First-principles data

Crystal  Case  Functional  Remark  Quadrupole coupling C_Q of ⁶⁷Zn [MHz]  Field-gradient asymmetry η
indium zinc oxide (amorphous, 1 In per 3 Zn)  Zn atom (with a share of the trapped electrons; neighbours O at 1.88, 1.91 and 1.94 Å; nearest metal Zn at 2.80 Å; 2.42 Å from the defect) at an O vacancy (charge 0; the missing O was bonded to 2 In and 2 Zn; nearest metals Zn at 1.8 Å, In at 2.2 Å, In at 2.2 Å, Zn at 2.4 Å and Zn at 3.1 Å)  HSE06 on r2SCAN geometries  such values missed their lab check; a learned potential made the glass; it may ionize in a larger cell  46.2  0.50